Task: estimate the PBEsol result for tetragonal ordered Zr0.5Ti0.5O2 (space group P-4m2).
Answer: volume 10.4 Å³ per atom

Q: What does HSE06 give for a nanosheet of ordered Sn0.5Ge0.5SSe?
A: The calculated band gap is 1.14 eV.